Simulation summary

When Al6Se5S [Cm, monoclinic] is calculated with PBE+D3(BJ), the hole effective mass m_h* harmonically averaged over directions is 0.449 m_e.
We ran mBJ on HgCaOS [P6_3mc, hexagonal] and found that its hole effective mass m_h* harmonically averaged over directions is 0.766 m_e.
When ordered W0.5Mo0.5SSe [P-6m2, hexagonal] (uniaxial [1-100] strain of +1.5%, laterally clamped) is calculated with PBE+D3(BJ), the hole effective mass m_h* harmonically averaged over directions is 0.727 m_e, the strain energy per atom is 2.747 meV per atom and the uniaxial normal stress (compression negative) is 3.112 GPa.
We ran revPBE on silver tantalate (AgTaO3) [Pm-3m, cubic] and found that its hole effective mass m_h* harmonically averaged over directions is 1.636 m_e.
When BiCuCl4 [Cmmm, orthorhombic] is calculated with r2SCAN meta-GGA (remark: doubtful), the hole effective mass m_h* harmonically averaged over directions is 1.893 m_e.
When PbSi5C6 [Cm] is calculated with GFN1-xTB (tight binding), the hole effective mass m_h* harmonically averaged over directions is 1.257 m_e, the arithmetic mean of the Voigt and Reuss shear moduli is 117.4 GPa and the aggregate Young's modulus Y (VRH) is 290.8 GPa.
When ordered PbHf0.5Zr0.5O3 [Fm-3m, cubic] (constrained to the Pb2HfTiO6 lattice) is calculated with GGA-PBEsol, the hole effective mass m_h* harmonically averaged over directions is 0.412 m_e.
We ran WC on RbGeBrI2 [Cm] and found that its hole effective mass m_h* harmonically averaged over directions is 0.126 m_e.
We ran rev-vdW-DF2 on ordered Ge0.5Sn0.5BrI [R3m, rhombohedral] (-2.4% strain applied along the [1-100] axis) (remark: doubtful) and found that its hole effective mass m_h* harmonically averaged over directions is 1.840 m_e.
When ordered W0.5Mo0.5Se2 [P-3m1, trigonal] (at 3 gigapascals) is calculated with GFN1-xTB (tight binding), the hole effective mass m_h* harmonically averaged over directions is 0.684 m_e.
We ran GGA-PBE on AlGaO3 [Pmn2_1, orthorhombic] ((001) in-plane biaxial strain of -0.5%) (remark: doubtful) and found that its hole effective mass m_h* harmonically averaged over directions is 2.755 m_e.
When ordered LiTa0.5Nb0.5O3 [P4/mmm, tetragonal] is calculated with GGA-PBE, the hole effective mass m_h* harmonically averaged over directions is 1.689 m_e.